We ran PBEsol on r2SCAN+rVV10 geometries on a free-standing (001) film of 6 cation layers cut from tetragonal (P42/nmc) HfO2 (indexed on a 3.6 × 3.6 × 5.2 Å cell, at -3% biaxial strain, bare) (remark: not checked against measurements; it may have no barrier to the lower form; only metastable) and found that its surface energy σ (mean of both faces, relative to the equally strained crystal) is 1.34 J/m², its excess energy over the strain-free bulk monoclinic polymorph (P21/c) is 586.5 meV per cation and its abs. face-to-face vacuum-level offset is 0.00 eV.
When a free-standing Hf$_{0.5}$Zr$_{0.5}$O$_2$ slab (parent phase: tetragonal P42/nmc, orientation: (001), cation layers: 5) (indexed on a 3.6 × 3.6 × 5.2 Å cell, Hf and Zr in alternate planes, bare) is calculated with r2SCAN+rVV10 (remark: not checked against measurements; it may have no barrier to the lower form; only metastable), the surface energy σ (mean of both faces) is 1.69 J/m², the E$_{rel}$ (reference: bulk monoclinic P21/c) is 636.4 meV per cation, the E$_{rel}$ with respect to the lowest minimum located for this film is 21 meV per cation and the abs. face-to-face vacuum-level offset is 0.01 eV.
We ran LDA on r2SCAN+rVV10 geometries on a free-standing ZrO$_2$ slab (parent phase: antipolar orthorhombic Pbca, orientation: (100), cation layers: 6) (indexed on a 10.1 × 5.3 × 5.1 Å cell, at -1.5% biaxial strain, bare) (remark: not checked against measurements; it may have no barrier to the lower form; only metastable) and found that its surface energy σ (mean of both faces, relative to the equally strained crystal) is 2.04 J/m², its excess energy over the strain-free bulk monoclinic polymorph (P21/c) is 572.7 meV per cation and its abs. face-to-face vacuum-level offset is 0.00 eV.
When the (2 4 3) surface plane of Co (cobalt metal) (Fm$\bar{3}$m, No. 225) (unreconstructed, vicinal to (111)) is calculated with DFT (PBEsol) (remark: not checked against measurements), the surface energy σ is 2.84 J/m². Experiment gives Co (Fm-3m) a mean surface energy of 1.95 J/m² (solid-vapour, near melting point).